Computed values

gaseous InMe2(NH2), name: amidodimethylindium by ωB97M-V//ωB97X-D3(BJ) -> contribution of indium 5p atomic orbitals to the molecular orbital holding the excess electron in the relaxed anion 42 %, contribution of indium 5s atomic orbitals to the molecular orbital holding the excess electron in the relaxed anion 21 %, contribution of nitrogen 2p atomic orbitals to the molecular orbital holding the excess electron in the relaxed anion 9 %, contribution of carbon 2p atomic orbitals to the molecular orbital holding the excess electron in the relaxed anion 8 %, contribution of hydrogen 1s atomic orbitals to the molecular orbital holding the excess electron in the relaxed anion 5 %, fraction of the excess-electron orbital not spanned by the occupied free-atom shells at the anion equilibrium geometry 13 %
a free-standing (011) film of 8 cation layers cut from monoclinic (P21/c) HfO2, at +1.5% biaxial strain, bare by LDA on r²SCAN+rVV10 geometries (remark: not checked against measurements) -> γ_surf (mean of both faces, relative to the equally strained crystal) 1.76 J/m^2, energy relative to the unstrained bulk monoclinic (P21/c) phase 557.3 meV per cation, bulk energy change from the unstrained monoclinic (P21/c) phase to the parent crystal at the slab's strain 30.6 meV per cation, absolute value of the vacuum-level discontinuity across the film 0.00 eV
adsorbate-free CoSi2(111) cut to expose an intact Si-Co-Si sandwich layer, Si atom (bonded to H and 3 N) of intact adsorbed SiH(NMe2)3, coverage = 0.91/nm2 by r²SCAN ΔSCF on r²SCAN+rVV10 geometries (remark: its lab check passed, but had no case like this; at best metastable, as a reacted form is lower; the hole is probably overscreened in this small cell) -> Si 2p3/2 core-electron binding energy (CEBE) from EF on a scale anchored to one measured line 102.41 eV, Si 2p3/2 binding energy shift relative to the substrate peak 3.02 eV, final-state component of the Si 2p3/2 CLS (referenced to the substrate line) 1.29 eV
amorphous InGaZnO4 with 6.9 OH per nm², reaction [C6H6N]* + HfCl4 → Cl* + [C6H6N]HfCl3 at a full inhibitor layer of aniline (bound by aniline + OH* → C6H6N* + H2O; 4.3 per nm²), less one molecule per cell,, 1.16 nm² cell, gas at 10 Pa by transition-state theory on r²SCAN+rVV10 (remark: not checked against measurements; one patch of a glass that a learned potential made; the separated products may be too high; the slab has a lower form; with estimated vibrations) -> Ea for desorption of the gaseous product (Arrhenius, 250 °C) 1.11 eV, log₁₀ of the Arrhenius prefactor for desorption of the gaseous reaction product, in s⁻¹, at 250 °C 20.5, log10 of the rate coefficient for desorption of the gaseous product in s⁻¹ at 250 °C 9.8
clean ruthenium (0001) surface, inhibitor layer of 1-hexene (bound by BuCHCH2 → C6H11* + ½ H2), surface cell area 1.57 nm², 0.6 molecules nm⁻² by r²SCAN+rVV10 -> fraction of surface area covered by the molecules' vdW spheres 0.24, maximum gap diameter, d_max 8.6 Å, ⟨z_top⟩ of the adsorbed molecules relative to the surface 4.4 Å
cyclo[CH2CH2CH2CH2CH2] adsorbed on W(110) by rev-vdW-DF2 (remark: this method missed its lab check on binding energies) -> harmonic free energy of adsorption at 10 Pa and 200 °C 0.56 eV, harmonic free energy of adsorption at 10 Pa and 300 °C 0.80 eV, harmonic free energy of adsorption at 10 Pa and 400 °C 1.04 eV
amorphous Si3N4 with 4.3 NH2 and 4.3 NH per nm², N atom (bonded to 2 H and N, and to Si of the surface; donating an H bond to N) of intact adsorbed N2H4, coverage 0.86 per nm² by r²SCAN on r²SCAN+rVV10 geometries (remark: one small patch, and a learned potential made the glass; the surface is metastable, as it has a lower form) -> atoms-in-molecules (AIM) charge on N in the ground state -0.98 e, atoms-in-molecules (AIM) charge on N with the core vacancy present and its charge counted -1.07 e, core-hole-induced increase in the adsorbate's Bader electron count (overestimates CT) 0.22
erbium-doped ZrO2 in the polar Pca2_1 phase, Er on 6.25% of cation sites with compensating V_O on 1.56% of O sites, (111)-oriented film, ε = +2% (biaxial), one Zr30Er2O63 special quasirandom structure, monodomain, x1 along the long cell axis, x3 along P referenced to fluorite by r²SCAN (remark: not checked against measurements) -> e33 -1.39 C/m2, e31 -2.67 C/m2, e32 -2.21 C/m2, e15 -0.38 C/m2, e24 0.77 C/m2
adsorbate-free Mo(110), surface Mo atom (bonded to H and 10 Mo, and to C and Al of the adsorbate; 0.2 Å above the adsorbate-free surface's top heavy atom) beside intact adsorbed AlMe2(OiPr), coverage = 0.89/nm2 by r²SCAN on r²SCAN+rVV10 geometries (remark: at best metastable, as a reacted form is lower) -> atoms-in-molecules (AIM) charge on Mo in the ground state 0.17 e, atoms-in-molecules (AIM) charge on Mo with the core vacancy present and its charge counted -0.28 e
the reaction Mo(NH2)Cl3* → Mo(NH2)Cl2* + Cl* on Mo/N-terminated β-Mo2N(001) by rev-vdW-DF2 -> d(Mo–Cl) at the transition state for the bond being cleaved 2.94 Å, imaginary frequency of the transition state (magnitude, rigid slab) 104 cm⁻¹, net atomic Bader charges summed over the adsorbate in the transition state -1.32 e, ΔE_ZPE‡ for the forward reaction -0.02 eV
reaction Rh(acac)(cod)* → Rh(acac)* + cod* on Rh(111) precovered with 2.5 CH3 per nm², 1.57 nm² cell, acac: acetylacetonate, cod: 1,5-cyclooctadiene by harmonic transition-state theory on rev-vdW-DF2 (remark: this method missed its lab check on clean surfaces' barriers; the layer rearranges into a higher form than its reference, and a lower one may exist; the search may have missed a lower arrangement of the layer; DFT didn't follow the whole path; may be too fast, as any rise to the separated fragments isn't counted) -> log10 kf(200 °C) in s⁻¹ -2.2, log10 kf(300 °C) in s⁻¹ 0.6, log10 kf(400 °C) in s⁻¹ 2.7
clean copper (111) surface, reaction HfCpCl3 → HfCl3* + C5H5* (HfCpCl3 = trichloro(cyclopentadienyl)hafnium) at a full inhibitor layer of acetylacetone (enol) (bound by Hacac → C5H7O2* + ½ H2; 2.7 per nm²), 1.48 nm² supercell by rev-vdW-DF2//r²SCAN+rVV10 (remark: not checked against measurements; from a constrained structure, not a true saddle; the inhibitors move aside, over an unknown barrier) -> transition-state level, with the zero of energy at the separated reactants 0.38 eV, activation energy Ea referenced to the adsorbed state 0.94 eV, TS energy on the inhibited surface relative to that on the uninhibited surface, each at its best site 0.07 eV
amorphous In-Ga-Zn-O (In:Ga:Zn = 1:4:1), O atom (bonded to 2 In and 1 Ga at 1.89 to 2.20 Å), pristine, quenched model 2 by r²SCAN (remark: such values missed their lab check; a learned potential made the glass) -> ¹⁷O quadrupolar coupling constant C_Q 5.20 MHz, asymmetry parameter of the nuclear quadrupole interaction 0.65
amorphous In-Ga-Zn-O (In:Ga:Zn = 4:2:3), O atom (bonded to 2 In and 2 Zn; 2.51 Å from the defect) at interstitial H (charge +1; as a hydroxyl; nearest metals Ga at 2.4 Å, Zn at 2.5 Å, In at 2.5 Å, Zn at 2.7 Å and In at 2.7 Å) by r²SCAN (remark: not checked against measurements; a learned potential made the glass; without the cell's charged background, about 0.2 eV higher per unit of positive charge; with the core hole its sign may differ) -> O 1s binding energy shift in the initial-state approximation, relative to the O mean in the pristine film 0.15 eV, O 1s binding energy shift without final-state effects, relative to the same atom in the absence of the defect 0.22 eV
a regular Al-O bond near the interface of amorphous Al2O3 on bixbyite In2O3(001), 0.4 Å into the amorphous Al2O3 from interface 1, total charge 0, reaction: Al-O + H2O → Al-OH + H-O by HSE06 (remark: one path at one site in one model; the bonds that change differ from those named; an end point may not be fully relaxed; the path dips below its start; not checked against measurements) -> forward reaction barrier 1.27 eV, reaction energy, ΔE 0.34 eV
the gas-phase dissociation SiMe2(CF3) → SiMe(CF3) + CH3 by r²SCAN-D4//ωB97X-D3(BJ) (remark: not checked against measurements) -> dissociation energy at 0 K 2.84 eV